When the (100) surface of In3AlSb4 (C2/m) (21.0 Å film) is calculated with GGA-PBEsol, the surface energy per unit area is 0.47 J m-2.
When a neutral missing tantalum atom (VTa) (12-fold site) in Ta7Ir (Pm-3) (32-atom cell, Ta-rich) is calculated with HSE (remark: doubtful: it includes the strain energy of another functional's geometry), the energy of formation is 3.49 eV.
We ran r²SCAN on indium-site gold (AuIn) in CuAu-type copper indium sulfide (1 in 8) and found that its energy of substitution is 2.35 eV.
We ran r²SCAN on LaBiO2Te (P2_1/m) and found that its mh* (harmonic average over directions) is 0.510 m0.
When BeZnSn2As4 (I-4) is calculated with GGA-PBEsol (remark: without LO-TO splitting), the highest phonon wavenumber at q = 0 (without LO–TO splitting) is 513 cm⁻¹.
We ran r²SCAN on Cu6GaGe (Pmm2) (remark: doubtful) and found that its alloy formation enthalpy from the Pmmn parent compounds Cu3Ge and Cu3Ga is 3.810 meV atom⁻¹.
We ran HSE on the (11-20) CsYSnCl6 surface (P312) (14.3 Å film) and found that its electron affinity (EA) is 2.26 eV.
When the (10-10) K2Pb2Ge2O7 surface (P-3) (15.0 Å film) is calculated with HSE, the theoretical Eg is 3.80 eV.
When the (010) ordered AgCl0.5Br0.5 surface (Fmm2) (17.7 Å film) is calculated with GGA-PBEsol, the surface energy per unit area is 0.09 J m-2.
When a neutral O vacancy (3-fold site) in BiTaO4 (Pnc2) (24-atom cell, from the pure elements) is calculated with SevenNet-0+D3(BJ) (machine-learned potential), the energy of formation is 4.91 eV.
We ran r²SCAN on the (110) GdPtSi surface (I4_1md) (11.6 Å film) (remark: doubtful: it includes the strain energy of another functional's geometry) and found that its surface energy per unit area is 1.37 J m-2.
We ran r²SCAN on a neutral missing titanium atom (VTi) (site 1 of 2) in HfZr2Ti2N5 (I4mm) (50-atom cell) and found that its mean outward displacement of first-shell atoms from the defect site is 0.130 Å and its maximum host-atom displacement is 0.147 Å.